Calculated properties

| Compound | Space group | System | Theory | Remark | Result |
|---|---|---|---|---|---|
| intermetallic MgHfZrPd | P4mm | (110) surface plane, 11.5 Å film | MGGAC | - | electronic DOS in a window of about ±0.2 eV centered on the Fermi energy 0.715 states/eV per atom |
| intermetallic TaW2Mo2 | R-3m | (0001) surface plane, 13.7 Å film | HSE03 | - | electronic DOS in a window of about ±0.2 eV centered on the Fermi energy 0.615 states/eV per atom |
| LaCu2P2 | I4/mmm | (100) surface, 11.6 Å film | EV93 | - | electronic DOS in a window of about ±0.2 eV centered on the Fermi energy 0.291 states/eV per atom |
| TiPtAu | I4mm | (110) surface, 4.7 Å film | DFT (LDA) | - | electronic DOS in a window of about ±0.2 eV centered on the Fermi energy 0.802 states/eV per atom |
| BaAg5Zn2 | Immm | (010) surface, 3.8 Å film | WC | doubtful | electronic DOS in a window of about ±0.2 eV centered on the Fermi energy 0.606 states/eV per atom |
| calcium ruthenium cobalt silicide (CaRuCoSi2) | I-4m2 | - | MS-B86bl | - | electronic DOS in a window of about ±0.2 eV centered on the Fermi energy 0.542 states/eV per atom |
| intermetallic Ru4CuAl5 | P4/m | (101) surface plane, 11.0 Å film | DFT-PBEsol | - | electronic DOS in a window of about ±0.2 eV centered on the Fermi energy 0.463 states/eV per atom |
| calcium platinum phosphide (CaPtP) | P-6m2 | (11-20) surface plane, 16.1 Å film | vdW-DF | - | electronic DOS in a window of about ±0.2 eV centered on the Fermi energy 0.522 states/eV per atom |
| intermetallic Hf3NbAl2 | P-3m1 | - | DFT-r2SCAN | - | electronic DOS in a window of about ±0.2 eV centered on the Fermi energy 0.852 states/eV per atom |
| PdAu4Ag4 | I4/mmm | (001) surface, 4.0 Å film | HSEsol | doubtful: the k-mesh, or the interpolation on it, may be too coarse | electronic DOS in a window of about ±0.2 eV centered on the Fermi energy 0.281 states/eV per atom |
| intermetallic NbAu | Cmme | - | r2SCAN+D3(BJ) | - | electronic DOS in a window of about ±0.2 eV centered on the Fermi energy 0.618 states/eV per atom; mean magnitude of the group velocity on the Fermi surface 5.358 10⁵ m/s |
| Bi2InSbTe6 | Imm2 | - | DFT-HSE06 | - | electronic DOS in a window of about ±0.2 eV centered on the Fermi energy 0.472 states/eV per atom |
| intermetallic Mg3Y3IrZn2 | P-62m | (10-10) surface plane, 18.5 Å film | mTASK | - | electronic DOS in a window of about ±0.2 eV centered on the Fermi energy 0.852 states/eV per atom |
| Pt3Pd2 | I4/mmm | (110) surface, 3.9 Å film | HSEsol | - | electronic DOS in a window of about ±0.2 eV centered on the Fermi energy 1.141 states/eV per atom |
| ZrAu2Ga | Fm-3m | (110) surface, 11.6 Å film | WC | - | electronic DOS in a window of about ±0.2 eV centered on the Fermi energy 0.547 states/eV per atom |
| intermetallic ZrTiSn | I4/mmm | - | DFT-PBEsol | - | electronic DOS in a window of about ±0.2 eV centered on the Fermi energy 1.029 states/eV per atom; spin polarization near the Fermi level -7.85 %; arithmetic mean of the Voigt and Reuss shear moduli 47.62 GPa; isotropic Young's modulus in the Voigt–Reuss–Hill (VRH) scheme 125.8 GPa; elastic stiffness c11 139.9 GPa; elastic stiffness c12 109.8 GPa |
| intermetallic Sc3RhGa2 | P4/mmm | - | DFT-PBEsol | - | electronic DOS in a window of about ±0.2 eV centered on the Fermi energy 0.504 states/eV per atom |
| scandium arsenide (Sc3As2) | Pnma | (010) surface plane, 7.7 Å film | DFT-PBEsol | - | electronic DOS in a window of about ±0.2 eV centered on the Fermi energy 0.971 states/eV per atom |
| titanium telluride (Ti2Te) | I4/mmm | (101) surface plane, 13.0 Å film | HISS | - | electronic DOS in a window of about ±0.2 eV centered on the Fermi energy 0.488 states/eV per atom |
| Rh3Cu4 | I4/mmm | (110) surface, 3.8 Å film | DFT-PBEsol | - | electronic DOS in a window of about ±0.2 eV centered on the Fermi energy 1.778 states/eV per atom |
| intermetallic AuCuSn3 | P-1 | - | DFT-HSE06 | - | electronic DOS in a window of about ±0.2 eV centered on the Fermi energy 0.361 states/eV per atom |
| hafnium chromium nitride (Hf2CrN3) | I4/mmm | (001) surface plane, 6.6 Å film | DFT-PBEsol | - | electronic DOS in a window of about ±0.2 eV centered on the Fermi energy 0.349 states/eV per atom; spin polarization near the Fermi level 13.44 %; highest spin moment of any atom 2.376 Bohr magnetons |
| nickel sulfide (Ni4S) | - | (001) film, about 10 Å thick, with Cu for the outermost Ni | DFT-r2SCAN | - | electronic DOS in a window of about ±0.2 eV centered on the Fermi energy 0.797 states/eV per atom |
| Ti3InN | C2/m | (100) surface, 17.7 Å film | DFT-HSE06 | - | electronic DOS in a window of about ±0.2 eV centered on the Fermi energy 0.491 states/eV per atom |